Calculated properties

DD-PBE0 on HSE06 geometries run on wurtzite GaN [P63mc], Sn on Ga's site next to a vacancy of N, charge +1, spin 1/2, about C1 symmetry, nucleus: Ga with 3 N at 1.92 to 1.96 Å, with the most spin finished: ⁶⁹Ga quadrupole coupling constant = 43.4 MHz, integrated spin magnetization in the atom's Voronoi volume = 0.174 electrons
DD-PBE0 on HSE06 geometries run on monoclinic gallia, Li_Ga-Ca_Ga, charge 0, spin 1/2, on the Ga site with 4 O at a mean 1.84 Å and the Ga site with 6 O at a mean 2.00 Å, about C1 symmetry, nucleus: Ga with 5 O at 1.87 to 2.04 Å, 3.95 Å from the atom with the most spin finished: ⁶⁹Ga quadrupole coupling constant = 28.5 MHz, integrated spin magnetization in the atom's Voronoi volume = 0.001 electrons